Computed values

## Ta3C2 (R-3m, rhombohedral), (01-18) surface plane
r²SCAN results
work function: 3.6 eV

## TmPdGa5 (P4/mmm)
r²SCAN results
shear modulus: 40 GPa
Young's modulus: 105 GPa

## TlBiO3 (R3c)
r²SCAN results
density: 9.84 g/cm³
energy above competing phases: 29 meV/atom
cohesive energy: 3.58 eV/atom

## SrPr7Ni8Bi8 (F-43m)
HSE06 results
remark: 4f levels left out
theoretical band gap: 0.0 eV

## CeRh3B2 (P6/mmm, hexagonal), (10-11) surface plane
RPBE results
adsorption energy of H by RPBE: -0.93 eV
adsorption energy of CO by RPBE: -1.799 eV
adsorption energy of H less that of CO by RPBE: 0.86 eV

## KPt4Si4 (I422, tetragonal)
r²SCAN results
theoretical band gap: 0.0 eV

## Ag24ReP23S24 (Cm, monoclinic)
r²SCAN results
volume: 21 Å³/atom

## CaSb2O6 (P42/mnm, tetragonal), (201) surface plane
r²SCAN+rVV10 results
surface energy: 1.4 J/m2